- Mg₂ZnCdSe₄ (Cm): HISS bulk modulus K 55 GPa
- MgHg2ZnS4 (R3m): PET-OMAD-S (machine-learned potential) bulk modulus K 61 GPa
- Co2NiSi3P6 (C2): DFT-HSE06 (remark: doubtful) calculated minimum direct energy gap 0.560 eV
- LuCuSi (P6₃mc): DFT-r2SCAN (remark: without LO-TO splitting) maximum zone-center phonon frequency (no LO-TO splitting) 333 cm⁻¹